{"compound": "In2Sn5(100) slab", "space_group": "#71", "system": "film thickness 5.0 Å", "method": "GGA-PBEsol", "nearest-neighbor distance averaged over all atoms [Å]": 3.112, "shortest interatomic distance [Å]": 3.017}
{"compound": "NbWTe4", "space_group": "Cm", "system": "sheet, 1 layer", "method": "r2SCAN+rVV10", "WF [eV]": 5.12}
{"compound": "SnAsTe3", "space_group": "R3m", "system": "sheet, 3 layers", "method": "LDA", "WF [eV]": 5.10}
{"compound": "Cu2MoSe4", "system": "2D form", "method": "r²SCAN", "IP [eV]": 5.45}
{"compound": "La6BiSe5(010) slab", "space_group": "#12", "system": "film thickness 13.0 Å", "method": "r²SCAN", "WF [eV]": 2.22}
{"compound": "MoNi7", "space_group": "Fm-3m", "system": "Ta substituting for Mo, 1 in 4", "method": "r2SCAN+rVV10", "electronic DOS in a window of about ±0.4 eV centered on the Fermi energy [states/eV per atom]": 1.058, "spin polarization around the Fermi energy [%]": -35.28, "net spin magnetic moment per cell [Bohr magnetons]": 7.83, "largest atomic spin magnetic moment [Bohr magnetons]": 0.948}
{"compound": "ScZr2In3(100) slab", "space_group": "#65", "system": "film thickness 4.4 Å", "method": "r²SCAN", "electronic DOS in a window of about ±0.2 eV centered on the Fermi energy [states/eV per atom]": 1.522}
{"compound": "Co2Al2Si", "space_group": "#164", "system": "In incorporated on the Al sublattice (InAl), sublattice concentration 1/12", "method": "r2SCAN+rVV10", "substitutional energy [eV]": 1.23}